Calculated properties

With r2SCAN with semicore states, we obtain for an O atom (bonded to 1 In and 2 Ga at 1.83 to 2.06 Å) in a-InGaZnO₄ at a low density of 5.24 g/cm³ (sample 2, generated by quenching, no defect introduced) (remark: such values missed their lab check; a learned potential made the glass) a quadrupole coupling C_Q of ¹⁷O of 4.88 MHz.